First-principles data

Within RPBE, the magnesium copper oxide MgCu2O3 (#156) (remark: doubtful) is found to have a density of states N(E) averaged over approximately E_F ± 0.4 eV of 0.856 states/eV per atom.
Within GGA-PBEsol, O3-TiNaO2 (#166) is found to have a density of states N(E) averaged over approximately E_F ± 0.4 eV of 0.463 states/eV per atom.
RbAg4In6 (P-6m2) (at 4 GPa) was studied in WC, where its density of states N(E) averaged over approximately E_F ± 0.4 eV equals 0.309 states/eV per atom.
Within WC, Pd4VSi (Pmmn) (remark: not the ground state) is found to have a density of states N(E) averaged over approximately E_F ± 0.4 eV of 0.874 states/eV per atom, a spin polarisation in the vicinity of the Fermi level of 47.97 % and a largest local spin magnetic moment μ_spin of 1.510 μ_B.